[mBEEF] tetragonal SnAgNiPd (I-4m2, No. 119): DOS near E_F (about ±0.2 eV) = 0.458 states/eV per atom, ⟨v_F⟩ = 7.800 10⁵ m/s
[LDA] trigonal ZrTa2Si2C5 (P3m1, No. 156), on the lattice of Ta2TiSi2C5: DOS near E_F (about ±0.2 eV) = 0.347 states/eV per atom
[HISS+SOC] tetragonal AuTaTi (P4/nmm, No. 129): DOS near E_F (about ±0.2 eV) = 0.599 states/eV per atom
[rev-vdW-DF2] orthorhombic SrSiSn3 (Fmm2, No. 42) (remark: doubtful): DOS near E_F (about ±0.2 eV) = 0.415 states/eV per atom
[r²SCAN] hexagonal PdAg5 (P-62m, No. 189), on the lattice of Ag5In: DOS near E_F (about ±0.2 eV) = 0.269 states/eV per atom
[PBEsol+SOC] cubic AlCo7 (Fm-3m, No. 225), -1.5% uniaxial strain along [001]: DOS near E_F (about ±0.2 eV) = 1.396 states/eV per atom, maximum local spin moment = 1.572 Bohr magnetons, largest orbital moment magnitude on any atom = 0.082 Bohr magnetons
[HSE] cubic ScGd3O (Pm-3m, No. 221), +2.4% biaxial strain in the (001) plane, other dimensions held (remark: not the ground state): DOS near E_F (about ±0.2 eV) = 0.446 states/eV per atom, spin polarization near the Fermi level = 26.83 %, maximum local spin moment = 7.294 Bohr magnetons, E_strained − E_unstrained = 12.46 meV atom⁻¹, mean biaxial stress (tension positive) = 3.195 GPa
[AM05] LaCuSb (P63/mmc): DOS near E_F (about ±0.2 eV) = 0.852 states/eV per atom
[HSE] monoclinic SnAg2 (C2/c, No. 15): DOS near E_F (about ±0.2 eV) = 0.244 states/eV per atom
[WC] cubic ScLa3O (Pm-3m, No. 221): DOS near E_F (about ±0.2 eV) = 0.890 states/eV per atom
[HSE] Ti2Au (I4/mmm): DOS near E_F (about ±0.2 eV) = 0.285 states/eV per atom, ⟨v_F⟩ = 5.814 10⁵ m/s, Hill-averaged shear modulus G_H = 68.10 GPa, Young's modulus (Voigt–Reuss–Hill average) = 177.7 GPa, elastic stiffness constant C11 = 241.8 GPa, elastic stiffness constant C12 = 77.52 GPa
[HSE] orthorhombic In2AuIr (Pmmm, No. 47): DOS near E_F (about ±0.2 eV) = 0.285 states/eV per atom, ⟨v_F⟩ = 9.253 10⁵ m/s